DFT results

We ran PBEsol on SrCa4Ag2 (P21/m, monoclinic) and found that its density of states within about 0.4 eV of the Fermi level is 0.861 states/eV per atom, its shear modulus (Hill average) is 10.92 GPa, its Young's modulus (Hill average) is 28.62 GPa, its Poisson's ratio (Hill average) is 0.311, its longitudinal speed of sound in a polycrystal is 3.443 km/s and its transverse speed of sound in a polycrystal is 1.804 km/s.
We ran HISS on a sheet of SrPb2O2Cl2 (C2/m) (1 layer) and found that its computed smallest direct gap is 4.529 eV.
We ran r2SCAN+D3(BJ) on a two-dimensional structure of Sn4TeS7 (P3m1, trigonal) (1L) and found that its cleavage energy is 0.28 J/m².
When Co3Cu (P4/mmm, tetragonal) is calculated with LDA (remark: doubtful: it includes the strain energy of another functional's geometry), the formation energy is 0.11 eV per atom.
We ran r2SCAN+D3(BJ)-ATM on LiBaInCl6 (P312, trigonal) and found that its computed widest gap near the Fermi level is 4.365 eV and its computed gap between filled and empty levels is 4.365 eV.
We ran HSE06 on a neutral Ba vacancy in BaAgSn (P4/nmm) (24-atom cell, from the pure elements) (remark: doubtful: it includes the strain energy of another functional's geometry) and found that its formation energy is 2.86 eV.
We ran BEEF-vdW on neutral interstitial Sr in Sr2MgAu3Al4 (P-4m2, tetragonal) (30-atom supercell, referenced to the pure elements) (remark: doubtful: it includes the strain energy of another functional's geometry) and found that its formation energy is 3.43 eV.
We ran HSE06 on a neutral As-on-Se antisite defect in LiSeAsS (Pm, monoclinic) (48-atom host supercell) and found that its computed widest gap near the Fermi level is 0.459 eV and its computed gap between filled and empty levels is 0.000 eV.
When a Se atom occupying an As lattice site in La2AsSb (R-3m, rhombohedral) (1 out of 7) is calculated with N12-SX (remark: doubtful: the average over energy may be far from the value at the Fermi level itself, and can even change the other way), the density of states within about 0.4 eV of the Fermi level is 0.125 states/eV per atom.
When a sheet of HfZrS2Se2 (Pm) (2 layers) is calculated with r2SCAN+D3(BJ) (remark: doubtful), the ionization potential is 6.08 eV.
We ran HSE12 on the (11-20) surface of SrZnBiH (P3m1) (6.7 Å film) and found that its computed band gap is 2.05 eV.
We ran r2SCAN+D3(BJ) on a (10-10)-oriented surface of InBiO2 (P63/mmc, hexagonal) (film thickness 11.6 Å) (remark: doubtful) and found that its work function is 3.86 eV.